* Ta2Al (I4/mcm), (101) surface, 17.8 Å thick: PET-MAD-S 1.6 (machine-learned potential) E_surf 2.66 J/m2
* MgNiSi (P4/nmm), (100) surface, 7.7 Å film: PET-OMat-S (machine-learned potential) E_surf 1.16 J/m2
* InAu2Sb (P-6m2), (11-20) surface, 4.3 Å thick: HSE06 hybrid DFT (remark: doubtful: it includes the strain energy of another functional's geometry) E_surf 0.59 J/m2
* Rb2TiBr4I2 (C2/m), (010) surface, 7.5 Å thick: HSE06 hybrid DFT E_surf 0.05 J/m2
* Mn2NiAl3 (P4/mmm), (110) surface, 3.9 Å film: SevenNet-0 (machine-learned potential) E_surf 1.76 J/m2
* Sc5Ru4Rh (P4/mmm), (110) surface, 9.0 Å thick: PET-OMat-S (machine-learned potential) E_surf 1.73 J/m2
* Hf2Au3Cu (P4mm), (110) surface, 9.8 Å thick: HSE06 hybrid DFT (remark: doubtful: it includes the strain energy of another functional's geometry) E_surf 1.23 J/m2
* YScSe2 (R3m), (11-20) surface, 7.6 Å thick: PET-OMat-S (machine-learned potential) E_surf 0.84 J/m2
* In4GaAs2Sb3 (Imm2), (100) surface, 8.9 Å thick: rVV10 (remark: doubtful: it includes the strain energy of another functional's geometry) E_surf 0.49 J/m2
* LaIrGeN (P4/nmm), (100) surface, 10.1 Å film: HSE06 hybrid DFT (remark: doubtful: it includes the strain energy of another functional's geometry) E_surf 1.40 J/m2
* Hf3NbAl2 (P-3m1), (11-20) surface, 9.5 Å thick: r2SCAN meta-GGA E_surf 1.98 J/m2
* La3Pd2NiSn3 (P-62m), (10-10) surface, 6.6 Å film: SevenNet-0 (machine-learned potential) E_surf 0.85 J/m2
* Fe2Pt2Ni3 (C2/m), (100) surface, 8.1 Å film: r2SCAN meta-GGA (remark: doubtful: it includes the strain energy of another functional's geometry) E_surf 2.36 J/m2
* hcp nickel (P63/mmc), (11-20) surface, 7.3 Å thick: WC (remark: doubtful: it includes the strain energy of another functional's geometry) E_surf 2.59 J/m2; vs lab value: Ni (Fm-3m): mean surface energy 1.9 J/m²
* NbNiAl2 (P4/mmm), (110) surface, 6.0 Å thick: r²SCAN+rVV10 E_surf 2.19 J/m2
* VMoRu (P4/nmm), (100) surface, 7.5 Å thick: DFT (PBEsol) E_surf 3.17 J/m2
* MgGeN2 (P21/c), (010) surface, 9.8 Å film: HSE12 (remark: doubtful: it includes the strain energy of another functional's geometry) E_surf 1.57 J/m2
* Fe2Pt4Ni3 (C2/m), (100) surface, 7.8 Å film: DFT (PBEsol) E_surf 2.33 J/m2
* SrCaSi4 (I-4m2), (100) surface, 10.8 Å film: HSE03+SOC (remark: doubtful: it includes the strain energy of another functional's geometry) E_surf 0.80 J/m2
* PtSbSe (Pmn21), (010) surface, 5.2 Å film: r2SCAN meta-GGA E_surf 1.29 J/m2
* TaCo3 (P63/mmc), (0001) surface, 8.2 Å thick: EAM (force field) E_surf 2.05 J/m2
* NiAu4Cu5 (P4/mmm), (110) surface, 7.9 Å thick: EAM (force field) E_surf 1.37 J/m2
* Sc2CS (P63/mmc), (11-20) surface, 5.1 Å film: HSE06 hybrid DFT (remark: doubtful: it includes the strain energy of another functional's geometry) E_surf 1.92 J/m2
* Co2Pt (Pnma), (100) surface, 10.3 Å thick: mBEEF (remark: doubtful: it includes the strain energy of another functional's geometry) E_surf 2.09 J/m2
* V3Cu2 (I4/mmm), (001) surface, 20.6 Å thick: HSE06 hybrid DFT (remark: doubtful: it includes the strain energy of another functional's geometry) E_surf 2.03 J/m2
* BaLaTe2 (R-3m), (10-10) surface, 4.0 Å film: r2SCAN meta-GGA E_surf 0.72 J/m2
* Hf2WTiC4 (R3m), (11-20) surface, 7.9 Å film: DFT (PBEsol) E_surf 3.48 J/m2
* Zr3FeCu (C2/m), (110) surface, 9.1 Å thick: r2SCAN meta-GGA E_surf 1.97 J/m2
* V3W2Mo3 (Immm), (100) surface, 6.1 Å thick: vdW-DF3-opt2 (remark: doubtful: it includes the strain energy of another functional's geometry) E_surf 3.63 J/m2
* magnesium tin nitride (I-42d), (110) surface, 6.8 Å thick: MS1 (remark: doubtful: it includes the strain energy of another functional's geometry) E_surf 1.70 J/m2
* KTlCu2Cl4 (I222), (010) surface, 14.7 Å thick: PET-OMat-S (machine-learned potential) E_surf 0.12 J/m2
* Y4AgAl3 (P4/mmm), (110) surface, 12.6 Å thick: DFT-LDA (remark: doubtful: it includes the strain energy of another functional's geometry) E_surf 1.36 J/m2